DFT results

compound & system & method & remark & result \\
\hline
Ta on Mo's site beside a vacancy of S in free-standing monolayer 2H-MoS2 & - & HSE06 & a lower bound, as the guest's own compounds aren't counted; not checked against measurements & formation energy at q = 0 under molybdenum-rich conditions with body-centered cubic tantalum as the Ta source 0.90 eV; formation energy at q = 0 under sulfur-rich conditions with body-centered cubic tantalum as the Ta source -0.56 eV \\
Sc in place of Hf at the 180° domain wall on (010) in polar orthorhombic (Pca21) Hf0.5Zr0.5O2 & with the tetragonal pattern reversed and the polar layers in register, which is locally Pbca, cations ordered in planes that alternate along c, charge -1, defect at (0, 0, 0) of the non-polar parent's cell, one defect per 53 Å² of wall, wall moving with oxygen crossing the cation plane & PBEsol on r²SCAN+rVV10 geometries & not checked against measurements & domain-wall propagation barrier in the absence of the defect, at equal wall area 0.729 eV \\
gas-phase reaction SiCl3(NHiPr) → SiCl3(NH2) + propene & - & PBE0-D3(BJ) & not checked against measurements & one-step enthalpic barrier at 298 K 285.2 kJ/mol; ΔS‡ (298 K, 1 bar), one step 2 J/(mol K) \\
gaseous AlCl2(NMe3)⁺ & singlet, cation of: dichloro(trimethylamine)aluminium & ωB97X-D3(BJ) & - & Hirshfeld atomic charge of Al 0.63 e; per-atom Cl Hirshfeld charge -0.10 e; Hirshfeld charge on the trimethylamine ligand 0.57 e \\